First-principles data

reaction Ru(Me-amd)2(CO)2* + H* → Ru(Me-amd)(CO)2* + HMe-amd* on Al/Ru-terminated RuAl(110), HMe-amd: N,N'-dimethylacetamidine, Me-amd: N,N'-dimethylacetamidinate by RPBE//rev-vdW-DF2 (remark: this method puts whole depositions too far uphill) => reaction energy (each species adsorbed separately) -0.76 eV
Si(001)-(2×1) surface terminated with hydrogen except at the reaction site, band of the symmetric Ge-H stretch of GeH3 bonded to Sn (one mode per cell) at the reacting site after the step Ge2H6(g) → GeH3* + GeH3* (at the two atoms of one dimer (bare Si and bare Sn)), slab model with a cell area of 2.4 nm² by r2SCAN+rVV10 (remark: not checked against measurements; the product may have lower forms) => infrared intensity (per cell, field normal to the surface) 38 km/mol
reaction SiHCl3* → SiHCl2* + Cl* on Si-terminated PtSi(011) (axes b < a < c) precovered with 3.8 CH2CHCH2 per nm², periodic surface cell of 1.58 square nanometres by optB88-vdW//rev-vdW-DF2 (remark: the same calculation in rev-vdW-DF2 missed its lab check on clean surfaces' barriers; the barrier may be too high, as the path starts above the reactants' lowest state; the layer rearranges into a higher form than its reference, and a lower one may exist; DFT didn't follow the whole path; the clean surface's value is doubtful) => energy of the transition state less that on the clean surface, both relative to the gas 0.80 eV
Pd substituting for one Si atom at a depth of 2.7 Å in Si-terminated IrSi(011), lattice parameters b < a < c by RPBE on rescaled rev-vdW-DF2 geometries (remark: the same calculation in rev-vdW-DF2 missed its lab check on pure metals; reference state: a whole plane shifted sideways, so it may depend on the slab's size) => segregation energy (from the like site 4.5 Å deep, negative if this site is favored) 0.11 eV
elementary step HCOOH* → CHOH* + O* on CH₂CHCH₂-covered Mo(321) with 2.7 preadsorbed CH₂CHCH₂ per nm², periodic surface cell of 1.11 square nanometres by harmonic transition-state theory on r2SCAN+rVV10//rev-vdW-DF2 (remark: the same calculation in rev-vdW-DF2 missed its lab check on clean surfaces' barriers; any barrier to entering the layer is left out) => log10 of the reaction probability per collision from the gas (300 °C, if the layer doesn't block it) 0.0
a-GaZnO (Ga:Zn = 2:1), O atom (bonded to 3 Ga; 3.11 Å from the defect) at an O vacancy holding one H (charge +1; as H on metal; the missing O was bonded to 2 Ga and 2 Zn; nearest metals Ga at 2.2 Å, Zn at 2.4 Å, Ga at 2.4 Å, Zn at 2.6 Å and Ga at 3.5 Å) by r2SCAN meta-GGA (remark: not checked against measurements; a learned potential made the glass; without the cell's charged background, about 0.2 eV higher per unit of positive charge; with the core hole its sign may differ) => initial-state O 1s binding-energy shift (relative to its element's mean in the defect-free film) -0.41 eV, initial-state O 1s binding-energy shift (relative to the same atom without the defect) 0.11 eV
beta-Ga₂O₃, complex formed by Be incorporated on the Ga sublattice and Zr incorporated on the Ga sublattice (Be_Ga–Zr_Ga), charge +1, spin 1/2, on the Ga site with 4 O at a mean 1.84 Å and the Ga site with 6 O at a mean 2.00 Å, about C1 symmetry, nucleus: Ga with 6 O at 1.91 to 2.11 Å, 2.11 Å from the atom with the most spin by r2SCAN on HSE06 geometries => quadrupole coupling eQVzz/h of ⁶⁹Ga 21.2 MHz, net spin on the atom (in its Voronoi cell) -0.007 electrons
β-Si3N4(0001) with 6.0 NH2 and 6.0 NH per nm², reaction N-SiH2(NMe2)* + NH3 → N-SiH2(NH2)* + HNMe2 (co-reactant's ligand exchange; following N-H* + SiH2(NMe2)2 → N-SiH2(NMe2)* + HNMe2; the grafted Si is bonded to one NH of the surface), 1.50 nm² cell by r2SCAN+rVV10 (remark: not checked against measurements) => adsorption energy before reaction (negative if bound) -0.28 eV, reaction energy (from the separated reactants to the separated products) 0.12 eV, reaction energy (from the separated reactants to the adsorbed products, before desorption) -0.12 eV, desorption energy of the gaseous product 0.24 eV